{"compound": "reduced-density amorphous InGaZnO₄ (ρ = 5.24 g cm⁻³)", "system": "24 Zn atoms, defect-free, quenched sample 3", "method": "r2SCAN with semicore states", "remark": "such values missed their lab check; a learned potential made the glass", "overall mean magnitude of the ⁶⁷Zn NMR quadrupolar coupling C_Q [MHz]": 30.5, "⁶⁷Zn QCC C_Q (mean magnitude over the 21 atoms with oxygen coordination number 4) [MHz]": 28.7}